Computed values

* tantalum(V) oxide (Ta₂O₅) in Pmmn, orthorhombic: DFT (PBE) energy relative to the I4/mmm structure -108.3 meV/atom
* niobia (Nb₂O₅) in Pmmn, orthorhombic: LAK (remark: doubtful: it includes the strain energy of another functional's geometry) energy relative to the I4/mmm structure -168.5 meV/atom
* barium disulfide (BaS₂) in Cmmm, orthorhombic: DFT-LDA (remark: doubtful: it includes the strain energy of another functional's geometry) energy relative to the I4/mmm structure -3.73 meV/atom
* CaC2 in P-1, started as P-1 (form 1): DFT-LDA energy relative to the I4/mmm structure -1.25 meV/atom
* RbCuO in I4/mmm, started as I4/m: DFT (PBE) (remark: doubtful: it includes the strain energy of another functional's geometry) energy relative to the I4/mmm structure -0.02 meV/atom
* NaAgO in F4̄3m, cubic: DFT (PBEsol) energy relative to the I4/mmm structure 312.1 meV/atom
* Pd in Im-3m: SevenNet-l3i5 (machine-learned potential) energy relative to the I4/mmm structure 5.32 meV/atom
* hydrogen (H) in P6₃/mmc, hexagonal: rev-vdW-DF2 energy relative to the I4/mmm structure 0.90 meV/atom
* alpha-quartz SiO2 in P3221: PBE+D3 (remark: doubtful: it includes the strain energy of another functional's geometry) energy relative to the I4/mmm structure -32.01 meV/atom
* CsAgO in I4/mmm, tetragonal, I4/m before relaxation: DFT (PBE) energy relative to the I4/mmm structure 0.00 meV/atom
* LiCl in F-43m: r2SCAN+D4 energy relative to the I4/mmm structure -57.26 meV/atom
* mercury(I) iodide (HgI) in Pm3̄m, cubic: DFT-LDA (remark: doubtful: it includes the strain energy of another functional's geometry) energy relative to the I4/mmm structure 240.7 meV/atom